DFT results

formula; space group; system; functional; remark; result
rock-salt HgTe; Fm-3m; -; DFT (LDA); -; DOS within ~0.4 eV of EF 0.501 states/eV per atom
NiHgGa; P42/mmc; -; DFT-r2SCAN; doubtful: the average over energy may be far from the value at the Fermi level itself, and can even change the other way; DOS within ~0.4 eV of EF 0.419 states/eV per atom
intermetallic Ni2Au; #164; -; OFR2; -; "DOS within ~0.4 eV of EF 1.167 states/eV per atom; electron spin polarization in an energy window around EF -65.19 %; highest spin magnetic moment among all atomic sites 0.649 Bohr magnetons"
YLuGe2; Pbcm; 2 + 2 superlattice; HSEsol+SOC; -; DOS within ~0.4 eV of EF 0.376 states/eV per atom
intermetallic PtAg5; #123; -; DFT (LDA); -; DOS within ~0.4 eV of EF 0.375 states/eV per atom
Pd2B (palladium boride); #58; -; N12-SX; -; DOS within ~0.4 eV of EF 0.203 states/eV per atom
TaPtSe4 (tantalum platinum selenide); #164; 1/1 SL; BEEF-vdW; doubtful: it relaxed to a cell whose proportions differ from the given one's by over 8%; DOS within ~0.4 eV of EF 0.328 states/eV per atom
intermetallic ZrMnCoSn; #216; -; PBEsol+SOC; -; DOS within ~0.4 eV of EF 0.922 states/eV per atom
In4Sb (indium antimonide); #164; -; DFT-HSE06; doubtful: differences from other cells or methods may come from unequal k-meshes, smearings or other settings; DOS within ~0.4 eV of EF 0.418 states/eV per atom
ordered CoZnSn0.5Ge0.5; #38; 1/1 SL; SCAN; -; DOS within ~0.4 eV of EF 0.566 states/eV per atom
Fe3CuBi4Te4 (iron copper bismuth telluride); #6; -; DFT-PBEsol; not the ground state; "DOS within ~0.4 eV of EF 0.899 states/eV per atom; electron spin polarization in an energy window around EF -59.97 %; highest spin magnetic moment among all atomic sites 2.503 Bohr magnetons"
intermetallic Fe2CoPdNi4; #123; 1/1 SL; MS1; -; "DOS within ~0.4 eV of EF 0.490 states/eV per atom; electron spin polarization in an energy window around EF -41.99 %; highest spin magnetic moment among all atomic sites 3.131 Bohr magnetons"
ordered Hf0.5Ti0.5V3; #11; 2/2 SL; r2SCAN+D3(BJ); -; DOS within ~0.4 eV of EF 1.461 states/eV per atom
Nb2NiPtGe2 (niobium nickel platinum germanide); #26; 1/1 SL; DFT-r2SCAN; -; DOS within ~0.4 eV of EF 0.579 states/eV per atom
Co4Pd; Immm; -; DFT-r2SCAN; -; "DOS within ~0.4 eV of EF 0.814 states/eV per atom; electron spin polarization in an energy window around EF -68.70 %; highest spin magnetic moment among all atomic sites 1.962 Bohr magnetons"
TiNi2SiGe; #107; 1/1 SL; DFT-r2SCAN; -; DOS within ~0.4 eV of EF 0.687 states/eV per atom